We ran r2SCAN meta-GGA on the interstitial H2 molecule in Ga2O3 (amorphous) (remark: a learned potential made the glass; not checked against measurements) and found that its standard deviation across sites next to voids of the minimum single-hop activation energy for H2 → M–H + OH (q = 0) is 0.34 eV and its SD of the minimum one-step H2 hopping barrier across sites bordering voids (charge state 0) is 0.24 eV.

We ran HSE06 hybrid DFT on an interstitial H2 molecule in amorphous In-Ga-Zn oxide (In:Ga:Zn = 1:3:2) (remark: a learned potential made the glass; not checked against measurements) and found that its standard deviation across sites next to voids of the minimum single-hop activation energy for H2 → M–H + OH (q = 0) is 0.16 eV and its SD of the minimum one-step H2 hopping barrier across sites bordering voids (charge state 0) is 0.29 eV.

When an interstitial H2 molecule in amorphous In-Ga-Zn oxide (In:Ga:Zn = 3:2:1) is calculated with HSE06 (relaxed in HSE06) (remark: a learned potential made the glass; not checked against measurements), the standard deviation across sites next to voids of the minimum single-hop activation energy for H2 → M–H + OH (q = 0) is 0.16 eV and the SD of the minimum one-step H2 hopping barrier across sites bordering voids (charge state 0) is 0.44 eV.

When an interstitial H2 molecule in amorphous In-Ga-Zn oxide (In:Ga:Zn = 2:3:1) is calculated with HISS (remark: a learned potential made the glass; not checked against measurements), the standard deviation across sites next to voids of the minimum single-hop activation energy for H2 → M–H + OH (q = 0) is 0.30 eV and the SD of the minimum one-step H2 hopping barrier across sites bordering voids (charge state 0) is 0.51 eV.

We ran HSE06 hybrid DFT on the interstitial H2 molecule in In2O3 (amorphous) (remark: a learned potential made the glass; not checked against measurements) and found that its SD of the minimum one-step H2 hopping barrier across sites bordering voids (charge state 0) is 0.37 eV and its standard deviation across sites next to voids of the minimum single-hop activation energy for H2 → M–H + OH (q = 0) is 0.03 eV.

When an interstitially incorporated H2 molecule in amorphous indium-zinc oxide (In:Zn molar ratio of 1:2) is calculated with HISS (remark: a learned potential made the glass; not checked against measurements), the standard deviation across sites next to voids of the minimum single-hop activation energy for H2 → M–H + OH (q = 0) is 0.08 eV and the SD of the minimum one-step H2 hopping barrier across sites bordering voids (charge state 0) is 0.22 eV.

When the interstitial H2 molecule in InGaZnO4 (amorphous) is calculated with HSE06 (relaxed in HSE06) (remark: a learned potential made the glass; not checked against measurements), the standard deviation across sites next to voids of the minimum single-hop activation energy for H2 → M–H + OH (q = 0) is 0.14 eV and the SD of the minimum one-step H2 hopping barrier across sites bordering voids (charge state 0) is 0.53 eV.

When an interstitially incorporated H2 molecule in amorphous indium-zinc oxide (In:Zn molar ratio of 1:1) is calculated with HSE06 hybrid DFT (remark: a learned potential made the glass; not checked against measurements), the standard deviation across sites next to voids of the minimum single-hop activation energy for H2 → M–H + OH (q = 0) is 0.17 eV and the SD of the minimum one-step H2 hopping barrier across sites bordering voids (charge state 0) is 0.32 eV.

We ran HSE06 (relaxed in HSE06) on an interstitially incorporated H2 molecule in amorphous indium-zinc oxide (In:Zn molar ratio of 1:3) (remark: a learned potential made the glass; not checked against measurements) and found that its standard deviation across sites next to voids of the minimum single-hop activation energy for H2 → M–H + OH (q = 0) is 0.15 eV and its SD of the minimum one-step H2 hopping barrier across sites bordering voids (charge state 0) is 0.55 eV.

When an interstitially incorporated H2 molecule in amorphous gallium-zinc oxide (Ga:Zn molar ratio of 1:2) is calculated with HSE06 hybrid DFT (remark: a learned potential made the glass; not checked against measurements), the standard deviation across sites next to voids of the minimum single-hop activation energy for H2 → M–H + OH (q = 0) is 0.20 eV and the SD of the minimum one-step H2 hopping barrier across sites bordering voids (charge state 0) is 0.32 eV.

When an interstitial H2 molecule in amorphous In-Ga-Zn oxide (In:Ga:Zn = 2:1:1) is calculated with r2SCAN meta-GGA (remark: a learned potential made the glass; not checked against measurements), the standard deviation across sites next to voids of the minimum single-hop activation energy for H2 → M–H + OH (q = 0) is 0.18 eV and the SD of the minimum one-step H2 hopping barrier across sites bordering voids (charge state 0) is 0.32 eV.

We ran HSE06 hybrid DFT on an interstitial H2 molecule in amorphous In-Ga-Zn oxide (In:Ga:Zn = 4:1:1) (remark: a learned potential made the glass; not checked against measurements) and found that its standard deviation across sites next to voids of the minimum single-hop activation energy for H2 → M–H + OH (q = 0) is 0.21 eV and its SD of the minimum one-step H2 hopping barrier across sites bordering voids (charge state 0) is 0.59 eV.

When an interstitial H2 molecule in amorphous In-Ga-Zn oxide (In:Ga:Zn = 1:1:2) is calculated with HSE06 (relaxed in HSE06) (remark: a learned potential made the glass; not checked against measurements), the standard deviation across sites next to voids of the minimum single-hop activation energy for H2 → M–H + OH (q = 0) is 0.08 eV and the SD of the minimum one-step H2 hopping barrier across sites bordering voids (charge state 0) is 0.43 eV.

When an interstitial H2 molecule in amorphous In-Ga-Zn oxide (In:Ga:Zn = 1:2:1) is calculated with HSE06 (relaxed in HSE06) (remark: a learned potential made the glass; not checked against measurements), the standard deviation across sites next to voids of the minimum single-hop activation energy for H2 → M–H + OH (q = 0) is 0.22 eV and the SD of the minimum one-step H2 hopping barrier across sites bordering voids (charge state 0) is 0.44 eV.

When an interstitially incorporated H2 molecule in amorphous gallium-zinc oxide (Ga:Zn molar ratio of 1:1) is calculated with DD-PBE0 (remark: a learned potential made the glass; not checked against measurements), the standard deviation across sites next to voids of the minimum single-hop activation energy for H2 → M–H + OH (q = 0) is 0.37 eV and the SD of the minimum one-step H2 hopping barrier across sites bordering voids (charge state 0) is 0.44 eV.

When an interstitially incorporated H2 molecule in amorphous gallium-zinc oxide (Ga:Zn molar ratio of 2:1) is calculated with HISS (remark: a learned potential made the glass; not checked against measurements), the SD of the minimum one-step H2 hopping barrier across sites bordering voids (charge state 0) is 0.49 eV and the standard deviation across sites next to voids of the minimum single-hop activation energy for H2 → M–H + OH (q = 0) is 0.29 eV.

When an interstitially incorporated H2 molecule in amorphous indium-zinc oxide (In:Zn molar ratio of 2:1) is calculated with r2SCAN meta-GGA (remark: a learned potential made the glass; not checked against measurements; only 4 of 8 sites gave a value), the standard deviation over sites beside voids of the lowest single-hop barrier (charge 0, from one H on metal and a hydroxyl to H2) is 0.30 eV, the standard deviation across sites next to voids of the minimum single-hop activation energy for H2 → M–H + OH (q = 0) is 0.14 eV and the SD of the minimum one-step H2 hopping barrier across sites bordering voids (charge state 0) is 0.31 eV.

When an interstitially incorporated H2 molecule in amorphous indium-gallium oxide (In:Ga molar ratio of 3:1) is calculated with HSE06 (relaxed in HSE06) (remark: a learned potential made the glass; not checked against measurements), the standard deviation across sites next to voids of the minimum single-hop activation energy for H2 → M–H + OH (q = 0) is 0.12 eV and the SD of the minimum one-step H2 hopping barrier across sites bordering voids (charge state 0) is 0.65 eV.

When an interstitial H2 molecule in amorphous In-Ga oxide (In:Ga = 1:1) is calculated with DD-PBE0 (remark: a learned potential made the glass; not checked against measurements), the standard deviation across sites next to voids of the minimum single-hop activation energy for H2 → M–H + OH (q = 0) is 0.13 eV and the SD of the minimum one-step H2 hopping barrier across sites bordering voids (charge state 0) is 0.40 eV.

When an interstitial H2 molecule in amorphous In-Ga-Zn oxide (In:Ga:Zn = 3:1:2) is calculated with HSE06 (relaxed in HSE06) (remark: a learned potential made the glass; not checked against measurements), the standard deviation across sites next to voids of the minimum single-hop activation energy for H2 → M–H + OH (q = 0) is 0.24 eV and the SD of the minimum one-step H2 hopping barrier across sites bordering voids (charge state 0) is 0.46 eV.

We ran HISS on an interstitial H2 molecule in amorphous In-Ga-Zn oxide (In:Ga:Zn = 1:1:4) (remark: a learned potential made the glass; not checked against measurements) and found that its standard deviation across sites next to voids of the minimum single-hop activation energy for H2 → M–H + OH (q = 0) is 0.23 eV and its SD of the minimum one-step H2 hopping barrier across sites bordering voids (charge state 0) is 0.27 eV.

When an interstitial H2 molecule in amorphous In-Ga-Zn oxide (In:Ga:Zn = 2:1:3) is calculated with DD-PBE0 (remark: a learned potential made the glass; not checked against measurements), the standard deviation across sites next to voids of the minimum single-hop activation energy for H2 → M–H + OH (q = 0) is 0.17 eV and the SD of the minimum one-step H2 hopping barrier across sites bordering voids (charge state 0) is 0.37 eV.

We ran HISS on an interstitial H2 molecule in amorphous In-Ga-Zn oxide (In:Ga:Zn = 2:2:1) (remark: a learned potential made the glass; not checked against measurements) and found that its SD of the minimum one-step H2 hopping barrier across sites bordering voids (charge state 0) is 0.28 eV and its standard deviation across sites next to voids of the minimum single-hop activation energy for H2 → M–H + OH (q = 0) is 0.33 eV.

When an interstitial H2 molecule in amorphous In-Ga-Zn oxide (In:Ga:Zn = 4:2:3) is calculated with r2SCAN meta-GGA (remark: a learned potential made the glass; not checked against measurements), the standard deviation across sites next to voids of the minimum single-hop activation energy for H2 → M–H + OH (q = 0) is 0.12 eV and the SD of the minimum one-step H2 hopping barrier across sites bordering voids (charge state 0) is 0.70 eV.